{"compound": "monoclinic BiSbTe3", "space_group": "P2/m, No. 10", "system": "copper replacing bismuth, atomically ordered alloy", "method": "HSE06", "distance from the Cu atom to its nearest neighbour, Te (charge -2) [Å]": 2.56, "displacement of the Cu atom from the lattice site (charge -2) [Å]": 1.14}